Calculated properties

a learned potential, on a structure that the potential relaxed and DFT didn't predicts that CsW10Si16Sb2 in P4/mmm has a volume by a learned potential, on a structure that it relaxed and DFT didn't of 16.23 Å³ per atom, a formation energy by a learned potential, on a structure that it relaxed and DFT didn't of -0.172 eV per atom and an energy above rivals by a learned potential, on a structure that it relaxed and DFT didn't of 115 meV per atom.

a learned potential, on a structure that the potential relaxed and DFT didn't predicts that tetragonal Nb2GaB2 in P4/mbm has a volume by a learned potential, on a structure that it relaxed and DFT didn't of 11.81 Å³ per atom, a formation energy by a learned potential, on a structure that it relaxed and DFT didn't of -0.456 eV per atom and an energy above rivals by a learned potential, on a structure that it relaxed and DFT didn't of 265 meV per atom.

a learned potential, on a structure that the potential relaxed and DFT didn't gives tetragonal Sr4Bi4WO13 in P4/m a volume by a learned potential, on a structure that it relaxed and DFT didn't of 20.00 Å³ per atom, a formation energy by a learned potential, on a structure that it relaxed and DFT didn't of -2.122 eV per atom and an energy above rivals by a learned potential, on a structure that it relaxed and DFT didn't of 122 meV per atom.

a learned potential, on a structure that the potential relaxed and DFT didn't gives orthorhombic ScOCl in Pnma a volume by a learned potential, on a structure that it relaxed and DFT didn't of 19.23 Å³ per atom, a formation energy by a learned potential, on a structure that it relaxed and DFT didn't of -3.263 eV per atom and an energy above rivals by a learned potential, on a structure that it relaxed and DFT didn't of 80 meV per atom. In the lab, ScOCl (Pmmn) shows a formation enthalpy of -957.3 kJ/mol (298 K).

a learned potential, on a structure that the potential relaxed and DFT didn't predicts that orthorhombic Ti10TaPt2B18 in Cmmm has a volume by a learned potential, on a structure that it relaxed and DFT didn't of 9.41 Å³ per atom, a formation energy by a learned potential, on a structure that it relaxed and DFT didn't of -0.985 eV per atom and an energy above rivals by a learned potential, on a structure that it relaxed and DFT didn't of 41 meV per atom.

a learned potential, on a structure that the potential relaxed and DFT didn't predicts that monoclinic Ni8B7 in C2 has a volume by a learned potential, on a structure that it relaxed and DFT didn't of 8.15 Å³ per atom, a formation energy by a learned potential, on a structure that it relaxed and DFT didn't of -0.180 eV per atom and an energy above rivals by a learned potential, on a structure that it relaxed and DFT didn't of 76 meV per atom.

a learned potential, on a structure that the potential relaxed and DFT didn't predicts that tetragonal Zr2S in I4/mmm has a volume by a learned potential, on a structure that it relaxed and DFT didn't of 17.66 Å³ per atom, a formation energy by a learned potential, on a structure that it relaxed and DFT didn't of -0.960 eV per atom and an energy above rivals by a learned potential, on a structure that it relaxed and DFT didn't of 306 meV per atom.

a learned potential, on a structure that the potential relaxed and DFT didn't gives PdPtCdTl in Cmcm a volume by a learned potential, on a structure that it relaxed and DFT didn't of 17.88 Å³ per atom, a formation energy by a learned potential, on a structure that it relaxed and DFT didn't of -0.263 eV per atom and an energy above rivals by a learned potential, on a structure that it relaxed and DFT didn't of 71 meV per atom.

a learned potential, on a structure that the potential relaxed and DFT didn't predicts that orthorhombic BiGaO3 in Pnma has a volume by a learned potential, on a structure that it relaxed and DFT didn't of 11.49 Å³ per atom, a formation energy by a learned potential, on a structure that it relaxed and DFT didn't of -1.659 eV per atom and an energy above rivals by a learned potential, on a structure that it relaxed and DFT didn't of 82 meV per atom.

a learned potential, on a structure that the potential relaxed and DFT didn't gives Zr2CSe2 in P-3m1 a volume by a learned potential, on a structure that it relaxed and DFT didn't of 19.18 Å³ per atom, a formation energy by a learned potential, on a structure that it relaxed and DFT didn't of -1.211 eV per atom and an energy above rivals by a learned potential, on a structure that it relaxed and DFT didn't of 156 meV per atom.

a learned potential, on a structure that the potential relaxed and DFT didn't gives monoclinic W18Co10Si11 in C2 a volume by a learned potential, on a structure that it relaxed and DFT didn't of 12.83 Å³ per atom, a formation energy by a learned potential, on a structure that it relaxed and DFT didn't of -0.234 eV per atom and an energy above rivals by a learned potential, on a structure that it relaxed and DFT didn't of 74 meV per atom.

a learned potential, on a structure that the potential relaxed and DFT didn't gives tetragonal Ba3Y2O5 in I4/mmm a volume by a learned potential, on a structure that it relaxed and DFT didn't of 22.82 Å³ per atom, a formation energy by a learned potential, on a structure that it relaxed and DFT didn't of -3.101 eV per atom and an energy above rivals by a learned potential, on a structure that it relaxed and DFT didn't of 70 meV per atom.